Crystal	Symmetry	Theory	Formation energy from the elements [eV/atom]	experimental value
Sc4Pt3	P4/mmm	DFT-PBEsol	-1.01	-
Li₃MgZn₂Sb₃	Imm2, #44	DFT-HSE06	-0.52	-
CuBr₂Cl₅	P2₁/m, #11	r2SCAN+rVV10	-0.31	-
Zr₂TiGeO₈	Cmm2, #35	DFT-r2SCAN	-3.06	-
NaAuSb2I8	C2/m	DFT-r2SCAN	-0.50	-
Tl₂TiS₃	P2₁/m, #11	DFT-r2SCAN	-0.99	-
CsGaSCl₂	Immm, #71	DFT-r2SCAN	-1.57	-
ScBr₃	P6₃/mmc, #194	HSE06+D3	-1.79	ScBr3 (R-3): formation enthalpy -743.1 kJ/mol (298 K)
K₂BaSbH	P4/mmm, #123	DFT-HSE06	-0.63	-
NaPbSCl	P4/mmm	DFT-r2SCAN	-1.29	-
LiTaOF₄	Pnma, #62	DFT-r2SCAN	-3.39	-
Y₂MgTe₂Br₄	C2/m, #12	DFT-r2SCAN	-1.80	-
Ba3(BO3)(PO4)	P63mc	DFT-r2SCAN	-3.06	-
Sc₃In₂Se₄	P3̄m1, #164	r2SCAN+rVV10	-1.40	-
LiMg₂HgIn₂	Pmma, #51	DFT-r2SCAN	-0.20	-
NbMoO5(OH)	P1	r2SCANh	-2.18	-